First-principles data

## CoSi2 (space group Fm-3m), free-standing 1.13 nm thick (110) film, 6 atomic layers, with 5 Cl atoms/nm² adsorbed in an ordered layer on the top face
DFT (r2SCAN) results
Cl height above the topmost atom of the film: 1.78 Å
shortest Cl(ads)–Si interatomic distance: 2.18 Å
shortest Cl(ads)–Co interatomic distance: 2.39 Å

## MoSi2 (space group I4/mmm, no. 139), substrate-free layer, 1.13 nm thick, parallel to the (110) plane, 5-atomic-layer slab, ordered Cl adsorption on the top side at a coverage of 5.6 × 10¹⁴ atoms/cm²
DFT (r2SCAN) results
Cl height above the topmost atom of the film: 2.38 Å
shortest Cl(ads)–Mo interatomic distance: 2.38 Å